Compound & Case & Functional & Remark & Nuclear quadrupole coupling constant C_Q of ¹⁷O [MHz] \\
\hline
a-InGaZnO4 & O atom (bonded to 2 In, 1 Ga and 1 Zn; 3.08 Å from the defect) at an O vacancy (charge 0; the missing O was bonded to 1 In, 1 Ga and 1 Zn; nearest metals In at 1.4 Å, Ga at 1.6 Å, Zn at 2.3 Å, Zn at 2.8 Å and Zn at 3.0 Å) & HSE06 on r2SCAN geometries & such values missed their lab check; a learned potential made the glass & 3.04 \\